Computed values

According to r2SCAN, a nanosheet of Cu2Sb2Se5 has an electron work function of 5.58 eV.

At the r2SCAN+D3(BJ)-ATM level, the YGaGe (11-20) surface (space group #156) (4.1 Å film) shows an electron work function of 4.30 eV.